First-principles data

Crystal	Space group	System	Functional	p-type Seebeck coefficient S (CRTA, p = 10²⁰ cm⁻³, T = 600 K) [μV/K]	Conductivity effective mass at a hole concentration of 10²⁰ cm⁻³ and 600 K [m_0]	Fermi surface complexity factor at 600 K for a hole concentration of 10²⁰ cm⁻³	(S²σ)_max for hole doping (CRTA, τ = 10 fs, T = 600 K) [μW/(cm K²)]	Best-axis power factor S²σ at optimal hole doping at 600 K for a relaxation time of 10 fs [μW/(cm K²)]	p-type power factor anisotropy at 600 K (best-axis peak over worst-axis value at the same doping)
ThOTe	P4/nmm	temperature: 600, bands: hse06, doping: 20	Boltzmann transport at a constant relaxation time (r2SCAN's bands fitted to HSE06's, with spin-orbit coupling)	83	0.35	0.8	6.2	8.1	3.7